According to r²SCAN molecular dynamics, one impact of a neutral 25 eV Cl atom on fluorinated (-111) facet of m-HfO2 carrying 18.3 F per nm² (normally incident, aimed 1.14 Å from F at height 1.0 Å and 1.30 Å from Hf at depth 0.5 Å, substrate temperature 0 K, depths relative to the highest substrate atom, negative above it) (remark: one trajectory, not a mean) has a kinetic energy of the slab (at 35.4 fs) of 5.34 eV, a kinetic energy of the slab (at 41.6 fs) of 9.07 eV, a kinetic energy of the slab (at 74.3 fs) of 9.14 eV, a kinetic energy of the slab (at 106.4 fs) of 8.78 eV, a kinetic energy of the slab (at 152.2 fs) of 9.03 eV and a kinetic energy of the slab (at 211.3 fs) of 11.07 eV. According to r²SCAN molecular dynamics, one impact of a neutral 25 eV Ar atom on β-Si3N4(0001) with 6.0 NH2 and 6.0 NH per nm² (incident along the normal, on a line that passes 1.55 Å from H 0.1 Å above the top and 0.40 Å from H 0.8 Å below the top, slab at 0 K, depths below the host's highest atom, negative above it) (remark: one trajectory, not a mean) has a kinetic energy of the slab (at 1.2 fs) of 0.00 eV, a kinetic energy of the slab (at 7.1 fs) of 0.00 eV, a kinetic energy of the slab (at 13 fs) of 0.02 eV, a kinetic energy of the slab (at 19 fs) of 0.27 eV, a kinetic energy of the slab (at 26 fs) of 2.64 eV and a kinetic energy of the slab (at 28.7 fs) of 4.51 eV.